(11-20) Zn2CuIrBa4 surface (P-6m2), 11.1 Å thick layer
functional: HSEsol
calculated band-gap energy: 0.0 eV

Cd2GeAs4 (Pnma), substitutional Tl impurity at the Ge site (TlGe), 1 of 4 replaced
functional: HSE06
remark: doubtful
calculated HOMO-LUMO gap: 0.000 eV

Ag2AlBO4 (I-4)
functional: r2SCAN+rVV10
average electron effective mass: 0.39 m0

Co2MnSi (P4/mmm)
functional: r2SCAN
unit-cell parameter a: 3.900 Å
unit-cell edge length c: 2.881 Å

(11-20) TaGe2 surface (P6222), 6.6 Å thick layer
functional: r2SCAN
specific surface energy: 1.6 J m⁻²

Ge2As2Te5 (P-3m1), substitutional Cr impurity at the Ge site (CrGe), 1 of 8 replaced
functional: r2SCAN
cell spin magnetic moment: 4 Bohr magnetons
largest local magnetic moment (spin contribution): 3.709 Bohr magnetons

SrCaAu2Sn2 (P-3m1), (11-20) surface, 4.8 Å film
functional: r2SCAN
WF: 3.4 eV

NiMoAs (P-62m)
functional: LDA
remark: doubtful: it includes the strain energy of another functional's geometry
heat of formation: -0.3 eV/atom

BiPt2Se3 (R-3m)
functional: rev-vdW-DF2
density of electronic states g(E) within roughly 0.4 eV on either side of the Fermi level: 0.440 states/eV per atom

LuGaC (P21/m)
functional: r2SCAN
density of electronic states g(E) within roughly 0.4 eV on either side of the Fermi level: 0.114 states/eV per atom
VRH shear modulus G: 86.39 GPa
Young's modulus E in the Hill approximation: 207.5 GPa
Poisson's ratio from the Hill-averaged bulk and shear moduli: 0.201
polycrystalline P-wave velocity: 4.938 km/s
polycrystalline shear wave velocity: 3.021 km/s

TcCl3 (C2/m), sheet, 3 layers
functional: LDA
density of electronic states g(E) within roughly 0.2 eV on either side of the Fermi level: 1.042 states/eV per atom

orthorhombic TaLaO4, substitutional Gd impurity at the Ta site (GdTa), 1 of 4 replaced
functional: PBEsol
calculated largest gap near EF: 3.043 eV
calculated HOMO-LUMO gap: 3.043 eV

MoCu5 (R32)
functional: PET-OMat-S (machine-learned potential)
c44: 27.38 GPa
frequency of the highest optical mode at Γ in the computed cell: 237.2 cm^-1
Poisson's ratio from the Hill-averaged bulk and shear moduli: 0.380
polycrystalline P-wave velocity: 4.835 km/s
polycrystalline shear wave velocity: 2.126 km/s
Debye temperature from elastic constants: 306.4 K

Sc3IrO6 (R-3), neutral Ir vacancy (site 2 of 2), 40-atom cell
functional: LDA
calculated largest gap near EF: 2.458 eV
calculated HOMO-LUMO gap: 0.000 eV

FeCl4 (Cmmm), neutral Fe-on-Cl antisite (FeCl) (1-fold site), in the chlorine-rich limit, using a cell of 30 atoms
functional: r2SCAN
remark: doubtful: it includes the strain energy of another functional's geometry
ΔEf: 1.4 eV

(010) Y3C surface (Immm), 7.4 Å thick layer
functional: HSE12s
remark: doubtful: it includes the strain energy of another functional's geometry
specific surface energy: 0.8 J m⁻²

AuK2I5 (C2/m)
functional: r2SCAN+rVV10
average electron effective mass: 0.16 m0

chalcopyrite GaAgTe2, substitutional Li impurity at the Ga site (LiGa), 1 of 8 replaced
functional: r2SCAN
substitutional energy: 0.3 eV

Heusler AlCo2Ti (Fm-3m), substitutional Cu impurity at the Ti site (CuTi), with 25% copper
functional: AM05
density of electronic states g(E) within roughly 0.4 eV on either side of the Fermi level: 0.666 states/eV per atom
cell spin magnetic moment: 0.000 Bohr magnetons
largest local magnetic moment (spin contribution): 0.000 Bohr magnetons

Pt3Ni3Pd2Fe2 (P1)
functional: LDA
magnetic moment per atom: 1.0 μB/atom

PbNiF6 (R-3)
functional: HISS
largest local magnetic moment (spin contribution): 1.811 Bohr magnetons

(10-10) In3P2As surface (P63mc), 7.3 Å thick layer
functional: HSE06
ionization energy: 5.4 eV

ordered Na0.8Li0.2I (Immm), neutral I vacancy defect (VI) (site 1 of 3), periodic cell with 50 atoms
functional: r2SCAN+D3(BJ)-ATM
calculated largest gap near EF: 3.195 eV
calculated HOMO-LUMO gap: 0.710 eV

Ga7AlTe3Se5 (P3m1), Cl substituting for Se (site 2 of 5), 1 in 15
functional: r2SCAN+D3(BJ)-ATM
remark: doubtful
cell spin magnetic moment: 0.250 Bohr magnetons
largest local magnetic moment (spin contribution): 0.024 Bohr magnetons